Calculated properties

Task: estimate the DFT-r2SCAN result for ScZr2N3 (No. 164).
Answer: density 6.30 g/cm³, energy above competing phases 12 meV/atom, cohesive energy 7.00 eV/atom and states at Fermi level 0.26 per eV per atom

Q: What does DFT-r2SCAN give for a Sc3Zr4N8(221) slab (No. 12)?
A: The work function is 2.90 eV.

Q: What does r2SCAN+rVV10 give for NaLiLa6Co4Zn2B4 (P4mm) (no spin)?
A: The formation energy is -0.29 eV/atom.

Q: What does DFT-r2SCAN give for Lu5Pd4Pt5ZnSn4 (No. 82)?
A: The density is 12.96 g/cm³, the energy above competing phases is 44 meV/atom, the cohesive energy is 5.20 eV/atom and the states at Fermi level is 0.42 per eV per atom.

Q: What does GW (G0W0 from r2SCAN) give for Sn3WTe5 (Pc) (start: r²SCAN)?
A: The calculated band gap is 0.86 eV.

Q: What does DFT-r2SCAN give for W7Re2B4C7 (No. 187)?
A: The formation energy is -0.21 eV/atom.

Q: What does DFT-HSE06 give for Sc2TiO5 (No. 14)?
A: The calculated band gap is 5.27 eV.

Q: What does DFT-r2SCAN give for a RbLiO(100) slab (No. 64)?
A: The semilocal ionisation energy is 1.54 eV and the semilocal electron affinity is -1.35 eV.

Task: estimate the r2SCAN+rVV10 result for SiBAsO6 (P1).
Answer: electrons' distance to the next band at their edge 3.54 eV, holes' least distance to the next band, among the states near their edge 0.18 eV, hole mass in the lightest direction 2.57 mₑ, hole mass in the heaviest direction 13.58 mₑ, distance from the holes' edge to the other spin's 0.00 eV and holes' distance to the next band at their edge 0.65 eV

Q: What does r2SCAN+rVV10 give for a Cs2AuN3(001) slab (No. 127)?
A: The surface energy is 0.39 J/m2.

Task: estimate the DFT-r2SCAN result for a Zr5Ge2(110) slab (No. 15).
Answer: surface energy 1.83 J/m2

Task: estimate the DFT-r2SCAN result for Y2AlC (No. 194) (remark: the magnetic order is undecided).
Answer: net magnetic moment 0.06 μB/atom

Task: estimate the DFT-HSE06 result for Mg5PdSn12O30 (Amm2).
Answer: volume 13.1 Å³/atom

Q: What does DFT-r2SCAN give for Ta4Nb2Al7 (R-3m)?
A: The volume is 16.2 Å³/atom.

Q: What does r2SCAN+rVV10 give for Na2TeO3 (No. 14)?
A: The formation energy is -1.67 eV/atom.
When it is measured, the formation enthalpy is -1003 kJ/mol.

Q: What does DFT-r2SCAN give for HfTa2Hg (P4/nmm)?
A: The net magnetic moment is 0.00 μB/atom.

Task: estimate the DFT-r2SCAN result for MgAs2 (No. 98).
Answer: density 3.98 g/cm³, energy above competing phases 46 meV/atom and cohesive energy 2.91 eV/atom

Task: estimate the DFT-r2SCAN result for HgW2Se2S2 (P63/mmc).
Answer: volume 21.5 Å³/atom

Task: estimate the DFT-PBEsol result for a LiCaCuAl(311) slab (No. 216) (remark: perhaps lowered by a distortion).
Answer: surface energy 0.81 J/m2

Task: estimate the DFT-HSE06 result for Si9O4N6 (No. 8).
Answer: calculated band gap 1.30 eV

Q: What does DFT-r2SCAN give for CsAlTiO4 (No. 33)?
A: The hole self-trapping energy is 0.67 eV and the depth of the self-trapped hole's level is 1.72 eV.

Task: estimate the r2SCAN+rVV10 result for HgCd2Se3 (No. 9).
Answer: density 6.41 g/cm³, energy above competing phases 12 meV/atom and cohesive energy 2.47 eV/atom

Task: estimate the the study of adsorption in HSE06 (starting from r2SCAN's structures) result for a GaAlO3(100) slab (No. 11) (slab: large).
Answer: adsorption energy of F by HSE06 2.92 eV

Q: What does DFT-r2SCAN give for Tb15PdP14 (No. 87) (remark: 4f moments left out)?
A: The net magnetic moment is 0.00 μB/atom.